Crystal, Space group, Theory, Result
Zr5AgSb3, P63/mcm, r²SCAN, plasma energy ħω_p 2.71 eV; rms electron group velocity at EF 3.67 ×10⁵ m/s; ρ0 × λ 26.3 ×10⁻¹⁶ Ω m²; min. plasma freq. 2.10 eV; max. plasma freq. 3.63 eV; resistivity–mean free path product along the best axis 15.6 ×10⁻¹⁶ Ω m²
Rh2Ge, Fm-3m, r²SCAN, plasma energy ħω_p 7.47 eV; rms electron group velocity at EF 7.62 ×10⁵ m/s; ρ0 × λ 6.76 ×10⁻¹⁶ Ω m²
ordered In3.5Ga0.5Bi, C2/c, r2SCAN+rVV10, plasma energy ħω_p 4.10 eV; rms electron group velocity at EF 6.57 ×10⁵ m/s; ρ0 × λ 21.0 ×10⁻¹⁶ Ω m²; min. plasma freq. 3.84 eV; max. plasma freq. 4.52 eV; resistivity–mean free path product along the best axis 18.4 ×10⁻¹⁶ Ω m²
Mg3Rh4Si, I4/mmm, r²SCAN, plasma energy ħω_p 5.87 eV; rms electron group velocity at EF 7.75 ×10⁵ m/s; ρ0 × λ 11.6 ×10⁻¹⁶ Ω m²; min. plasma freq. 5.46 eV; max. plasma freq. 6.07 eV; resistivity–mean free path product along the best axis 10.6 ×10⁻¹⁶ Ω m²
VFeCo, I4mm, r²SCAN, plasma energy ħω_p 4.69 eV; rms electron group velocity at EF 3.62 ×10⁵ m/s; ρ0 × λ 8.66 ×10⁻¹⁶ Ω m²; min. plasma freq. 3.95 eV; max. plasma freq. 5.02 eV; resistivity–mean free path product along the best axis 7.81 ×10⁻¹⁶ Ω m²
Sc2CoPt3Si4, P-4m2, r²SCAN, plasma energy ħω_p 3.71 eV; rms electron group velocity at EF 4.47 ×10⁵ m/s; ρ0 × λ 17.1 ×10⁻¹⁶ Ω m²; min. plasma freq. 3.66 eV; max. plasma freq. 3.80 eV; resistivity–mean free path product along the best axis 16.8 ×10⁻¹⁶ Ω m²
Pd6PtAu3, Pbam, r²SCAN, plasma energy ħω_p 4.70 eV; rms electron group velocity at EF 3.72 ×10⁵ m/s; ρ0 × λ 10.4 ×10⁻¹⁶ Ω m²; min. plasma freq. 3.68 eV; max. plasma freq. 5.57 eV; resistivity–mean free path product along the best axis 7.18 ×10⁻¹⁶ Ω m²
Ce3Pa2PuN6, C2/m, r²SCAN, plasma energy ħω_p 2.17 eV; rms electron group velocity at EF 2.25 ×10⁵ m/s; ρ0 × λ 26.4 ×10⁻¹⁶ Ω m²; min. plasma freq. 1.76 eV; max. plasma freq. 2.35 eV; resistivity–mean free path product along the best axis 22.5 ×10⁻¹⁶ Ω m²